r2SCAN on HSE06 geometries run on ZB GaAs, (C_As + V_As) complex, charge -1, spin 1/2, about C1 symmetry, nucleus: Ga with 3 As at 2.48 to 2.49 Å, with the most spin (remark: this charge is never the stable one; the isotropic part lacks core polarization; in a test radical the isotropic part was over 25% off the all-electron value) finished: Fermi contact term for ⁶⁹Ga = 1921 MHz, b(⁶⁹Ga) (axial hf term, A∥ = a + 2b) = 70.4 MHz
DFT-HSE06 run on wurtzite GaN [P63mc], Cd on Ga's site next to Mn on Ga's site, charge -1, spin 2, about Cs symmetry, nucleus: Ga with 4 N at 1.94 to 1.95 Å, 3.2 Å from the atom with the most spin, mean of 2 alike (remark: the isotropic part lacks core polarization) finished: Fermi contact term for ⁶⁹Ga = 13.1 MHz, b(⁶⁹Ga) (axial hf term, A∥ = a + 2b) = 0.81 MHz
DD-PBE0 on HSE06 geometries run on beta-Ga2O3, Re_Ga defect, charge +3, spin 1/2, on the Ga site with 6 O at a mean 2.00 Å, about Cs symmetry, nucleus: Ga with 4 O at 1.81 to 1.92 Å, 3.42 Å from the atom with the most spin, mean of 2 alike (remark: the isotropic part lacks core polarization) finished: Fermi contact term for ⁶⁹Ga = 49.8 MHz, b(⁶⁹Ga) (axial hf term, A∥ = a + 2b) = 4.17 MHz
DD-PBE0 on HSE06 geometries run on indium gallium zinc oxide InGaZnO4 [P2/m], Au_Ga defect, Ga and Zn ordered in rows, charge -1, spin 1/2, about Cs symmetry, nucleus: Ga with 5 O at 1.91 to 1.97 Å, 3.12 Å from the atom with the most spin (remark: the isotropic part lacks core polarization) finished: Fermi contact term for ⁶⁹Ga = -23.8 MHz, b(⁶⁹Ga) (axial hf term, A∥ = a + 2b) = 0.58 MHz
PBEsol on HSE06 geometries run on zinc-blende GaP, (Cd_Ga + V_P) complex, charge +1, spin 1/2, about Cs symmetry, nucleus: Ga with 3 P at 2.32 Å, with the most spin, mean of 2 alike (remark: this charge is never the stable one; the isotropic part lacks core polarization) finished: Fermi contact term for ⁶⁹Ga = 69.1 MHz, b(⁶⁹Ga) (axial hf term, A∥ = a + 2b) = 31.8 MHz
PBEsol on HSE06 geometries run on alpha-quartz SiO2 [P3221], (Ga_Si + S_O) complex, charge 0, spin 1/2, about C1 symmetry, nucleus: Ga with 3 O at 1.76 to 1.79 Å and 1 S at 2.34 Å, part of the defect, 2.34 Å from the atom with the most spin (remark: the isotropic part lacks core polarization) finished: Fermi contact term for ⁶⁹Ga = -44.0 MHz, b(⁶⁹Ga) (axial hf term, A∥ = a + 2b) = -1.72 MHz